1. In₄S₂TeSe₃ in #1: r2SCAN (remark: doubtful) hole effective mass (harmonic mean over directions) 1.187 mₑ
2. strontium tungsten oxide in #13: LDA computed bandgap 3.19 eV